PBEsol gives Ba₂CaS₃(100) surface (Immm) (8.6 Å thick) an ionization potential of 4.00 eV.

PBEsol+DMFT predicts that Al substituting for Sn in CoPt9Sn2 (P4/mmm) (1 in 4) (remark: not the ground state) has a max. long-lived d moment (PM state) of 1.906 μ_B and a maximum equal-time d-shell moment of 2.073 μ_B.

HSE06 gives a neutral missing S atom (site 6 of 6) in Zn₇S₆Se (R3m) (relative to the pure elements, supercell of 42 atoms) (remark: doubtful: it includes the strain energy of another functional's geometry) a defect formation enthalpy ΔH_f of 3.76 eV.

TM gives Cu4PbGeS4Se2 (Cm) a density of states N(E) averaged over approximately E_F ± 0.4 eV of 0.331 states/eV per atom.

MACE-MPA-0+D3(BJ) (machine-learned potential) predicts that Ag2CdSiTe4 (I-42m) has a V/N of 31.1 Å³ per atom.

MACE-MPA-0 (machine-learned potential) gives vanadium-site Fe (site 3 of 5) in V₁₁Ru (C2/m) (1 out of 22) a substitution energy E_sub of -0.33 eV.

PET-OMAD-S (machine-learned potential) gives CaLaSe2 (I41/amd) an incompressibility of 57 GPa.

HISS predicts that MgHgTe₂(110) surface (I4̄2d) (9.1 Å thick) has an ionization potential of 6.11 eV.

PBEsol predicts that a neutral missing Sr atom in SrCuGaN (P4/nmm) (supercell of 32 atoms) has a density of states N(E) averaged over approximately E_F ± 0.4 eV of 0.243 states/eV per atom.

r2SCAN+SOC predicts that Ir₂PdSi₂ (P4/mbm) has a calculated bandgap energy of 0.00 eV.

SevenNet-l3i5 (machine-learned potential) predicts that NbW₃Mo₆ (P2₁/m) (remark: without LO-TO splitting) has a maximum zone-center phonon frequency (no LO-TO splitting) of 217 cm-1.

PBEsol predicts that a neutral Ni-on-Mo antisite in MoNiB2 (Pnma) (32-atom cell, from the pure elements) has a defect formation enthalpy ΔH_f of 2.09 eV.

r2SCAN+D3(BJ) gives YSc₂N₃(100) surface (Cmcm) (17.1 Å thick) an electron affinity χ of 2.38 eV.

HSE06 gives CdHg₂Zn₂Te₅(100) surface (C2) (10.0 Å thick) a calculated bandgap energy of 2.00 eV.

HSEsol predicts that a neutral Se vacancy (6-fold site) in MgY3Sc3Se8 (R-3m) (30-atom cell) has a density of states N(E) averaged over approximately E_F ± 0.4 eV of 0.272 states/eV per atom.

r2SCAN predicts that SrCa2Al (P4mm) has a lattice parameter along the a axis of 3.906 angstrom, a c lattice constant of 9.675 angstrom, a density of 2.191 g/cm³, a mean distance to the closest neighbouring atom of 3.447 angstrom and a minimum nearest-neighbour distance of 3.227 angstrom.

PBEsol predicts that YRh₂GaSi(100) surface (P4/nmm) (6.1 Å thick) has a work function of 4.21 eV.

HSE06 gives Ni-site Ag in D019 Ni₃In (5.56% Ag substitution) (remark: doubtful: the cells may be in different spin or electronic states, so their differences needn't come from the stated change) a density of states N(E) averaged over approximately E_F ± 0.4 eV of 0.243 states/eV per atom, a spin polarisation near the Fermi level of -0.48 %, a total spin moment per cell of 12.16 μ_B and a largest local magnetic moment (spin contribution) of 0.913 μ_B.

PET-OMAD-S (machine-learned potential) predicts that MoW₅S₃Te₉ (Cm) (distant dopant pair) (remark: doubtful: it includes the strain energy of another functional's geometry) has an E_int of the pair (< 0 for attraction) of 0.002 eV.

MACE-MPA-0 (machine-learned potential) predicts that Hf₂Pt₃Ni₃ (Pmmm) has a V/N of 14.7 Å³ per atom.

LDA predicts that Ru₂Al₃ (I4/mmm) has a density of states N(E) averaged over approximately E_F ± 0.4 eV of 0.345 states/eV per atom.

r2SCAN predicts that In-site Tl (2-fold site) in IrIn₃ (P4₂/mnm) (1 out of 24) has a lattice parameter along the a axis of 7.053 angstrom, a c lattice constant of 7.249 angstrom, an average distance from the dopant site to its 2 nearest neighbors of 2.697 angstrom and a volumetric strain based on volume per atom of 0.307 %.

SevenNet-0 (machine-learned potential) predicts that neutral interstitial Cr in TaCr₃S₈ (R3̄m) (relative to the pure elements, supercell of 24 atoms) has a defect formation enthalpy ΔH_f of -1.54 eV.

HSE06 predicts that a (001) film of Co2PtNi2 (about 8 Å thick ({110} on the underlying tetragonal axes), with Mn for the outermost Co) has a work function of 3.22 eV.